* adsorbate-free Co (0001) facet, N atom (bonded to 3 C, and to Co of the surface) of intact adsorbed NMe3, coverage 1.19 per nm²: r2SCAN+rVV10 d(N–C) 1.47 Å, length of the N-Co bond to the substrate 2.19 Å, height h above the top non-H atom of the adsorbate-free slab 2.4 Å
* clean Si(100) surface with the p(2×2) buckled-dimer reconstruction, one impact of a neutral 50 eV Ar atom, incident at 55° from the normal, on a line that passes 1.52 Å from Si 0.7 Å below the top and 1.34 Å from Si 1.4 Å below the top, slab at 0 K, at the moment of the greatest force on the projectile: r2SCAN (remark: not checked against measurements; one trajectory, not a mean) E_pot − E_pot(slab at rest, projectile at ∞) 22.29 eV
* elementary reaction cyclo[CH(SiH₂)CHCHCHCH]_ads → cyclo[CH(SiH)CHCHCHCH]_ads + H_ads over Si/Ti-terminated C54-type TiSi₂(131) (axis setting a < b < c): harmonic transition-state theory on optB88-vdW//rev-vdW-DF2 (remark: the same calculation in rev-vdW-DF2 missed its lab check on barriers; an adsorbate has partly split) 200 °C forward rate constant, log10(k/s⁻¹) 8.8, 300 °C forward rate constant, log10(k/s⁻¹) 9.6, 400 °C forward rate constant, log10(k/s⁻¹) 10.1
* amorphous In-Ga-Zn oxide (In:Ga:Zn = 1:4:1), O atom (bonded to 2 Ga; 2.99 Å from the defect) at an O vacancy (charge +2; the missing O was bonded to 2 Ga and 1 Zn; nearest metals Ga at 2.1 Å, Ga at 2.4 Å, Ga at 2.8 Å, Ga at 3.0 Å and Zn at 3.2 Å): r2SCAN (remark: not checked against measurements; a learned potential made the glass; without the cell's charged background, about 0.2 eV higher per unit of positive charge; with the core hole its sign may differ) initial-state chemical shift of the O 1s binding energy from its mean in the defect-free film -0.40 eV, initial-state oxygen 1s core-electron binding energy minus that of the same atom without the defect 0.26 eV
* SiCl₃F + HF → SiCl₂F₂ + HCl (gas-phase protonolysis): CCSD(T)//ωB97X-D3(BJ) (remark: the same calculation in ωB97M-V missed its lab check on activation energies) activation enthalpy at 298 K relative to the separated reactants on the singlet surface 124.0 kJ mol⁻¹
* surface-hydroxylated m-ZrO₂(1̄11) (4.5 OH_br/nm²), intact adsorbed HfI4, coverage 0.75 per nm²: r2SCAN on r2SCAN+rVV10 geometries (remark: a bond of the surface opens) adsorbate-induced VL shift vs. the surface before adsorption 1.40 eV
* regular Hf-O bond near the o-HfO₂(100)/a-SiO₂ interface, 0.6 Å into the orthorhombic HfO2 from interface 1, total charge 0, reaction: Hf-O + H2O → Hf-OH + H-O: r2SCAN+rVV10 (remark: one path at one site in one model; not checked against measurements) relative energy of the initial state (zero: separated neutral site and H₂O gas molecule) -1.03 eV, energy change from the isolated neutral site and gaseous H₂O to the final state -0.72 eV
* zinc-blende GaP (#216), H-O pair (Hᵢ–O_{P}), charge +1, spin 1/2, about Cs symmetry, nucleus: P with 4 Ga at 2.34 to 2.36 Å, 2.34 Å from the atom with the most spin: PBEsol on HSE06 geometries (remark: this charge is never the stable one; the isotropic part lacks core polarization; in a test radical the isotropic part was over 25% off the all-electron value) ³¹P isotropic hyperfine interaction a_iso 30.5 MHz, ³¹P dipolar HFC A_dip (A∥ = A_iso + 2A_dip) 12.1 MHz
* amorphous gallium-zinc oxide (1:5 Ga:Zn), Zn atom (bonded to 4 O; 2.86 Å from the defect) at an O vacancy holding two H (charge 0; as two H on metals; the missing O was bonded to 1 Ga and 3 Zn; nearest metals Ga at 1.6 Å, Zn at 2.1 Å, Zn at 2.2 Å, Zn at 3.0 Å and Zn at 3.5 Å): r2SCAN (remark: such values missed their lab check; a learned potential made the glass; includes a lasting rearrangement of the glass) ⁶⁷Zn quadrupole coupling C_Q (eQV_zz/h) 17.7 MHz, quadrupolar asymmetry 0.78
* CH₃CHCH₂(ads) → CH₃CCH₂(ads) + H(ads) on Ti₅Si₃(0001) with mixed Si/Ti termination: rev-vdW-DF2 (remark: not checked against measurements; the program warned about an electronic state) energy of reaction with all species adsorbed separately -1.23 eV
* Ti-doped Rh(111)/bcc Ta(110) coincidence interface, one solute atom per 0.75 nm², matched at 6:5 surface cells, rotated by 19.5°, Ta strained by -0.4% and -2.4%: r2SCAN (remark: this method missed its lab check; an idealized interface, with no sites tried inside the Ta; the host has moments that may be an artifact; the conductor would break within itself first) Rice-Wang strengthening energy per solute atom (positive = strengthening, negative = embrittling), solute remaining on the Ta surface 2.95 eV, areal change in interface separation energy caused by the solute, solute left on the Ta surface 0.63 J/m2
* beta-Ga₂O₃ (#12), Na substitutional on Ga, on the Ga site with 6 O neighbours at a mean 2.00 Å, net spin 1 μB at charge +1 and 0 μB at charge 0: r2SCAN (remark: the spin is unsure; the host also self-traps holes; from an extrapolated curve; such barriers missed their lab check, and real ones can be far lower) activation barrier for capture of a hole at charge 0, Marcus model 0.07 eV
* interstitial C at the coincidence interface of Al3Sc(111) with N-terminated TiN(111), one solute atom per 0.87 nm², matched at 1:4 surface cells, rotated by 0°, TiN strained by -3.4% and -3.4%: r2SCAN (remark: not checked against measurements; an idealized interface, with no sites tried inside the TiN; the conductor would break within itself first) free-surface segregation energy from an interstitial site in bulk Al₃Sc (negative if bound), solute on the Al₃Sc fracture surface -0.67 eV
* gaseous Fe(chd)(CO)3, name: tricarbonyl(1,3-cyclohexadiene)iron: binary-encounter-Bethe (BEB) theory on G0W0 levels//ωB97X-D3(BJ) (remark: not checked against measurements) 8 eV total electron ionisation (EI) cross-section 0.00297 Å², 10 eV total electron ionisation (EI) cross-section 0.604 Å², 12 eV total electron ionisation (EI) cross-section 1.50 Å², 15 eV total electron ionisation (EI) cross-section 3.62 Å², 20 eV total electron ionisation (EI) cross-section 8.93 Å², 30 eV total electron ionisation (EI) cross-section 17.6 Å²
* alpha-Al₂O₃, Si-C pair (Si_{Al}–C_{O}), charge +2, spin 1/2, about C1 symmetry: PBEsol on HSE06 geometries spin population summed over all Al atoms 0.10 electrons, spin population summed over all C atoms 0.64 electrons, spin population summed over all O atoms 0.26 electrons, spin population summed over all Si atoms 0.00 electrons
* 4H-SiC, vanadium substitutional on Si paired with a Sc substitutional on Si, in its lowest form at each charge: HSE06 (remark: its two charges lie on unlike sites or axes; not checked against measurements) transition level ε(0/-) measured from the VBM 1.65 eV, rate of change with pressure of E_T − E_V for the (0/-1) level 14 meV/GPa, linear pressure coefficient of E_CBM − ε(0/-1) -12 meV/GPa